DFT results

Experiment gives BrI (Cmc21) a formation enthalpy of -10.5 kJ/mol (298 K). We ran RPA@r2SCAN on BrI (space group P63/mmc) (remark: doubtful: it includes the strain energy of another functional's geometry) and found that its formation energy is 0.4 eV per atom.